Simulation summary

compound, symmetry, system, theory, remark, V/N [Å3/atom]
NaSnTe2, "I4/mcm, tetragonal", -, vdW-DF-cx, -, 31.2
N, "C222_1, orthorhombic", at a pressure of 1.5 GPa, PBEsol+D3, doubtful: it relaxed to a cell whose proportions differ from the given one's by over 8%, 15.7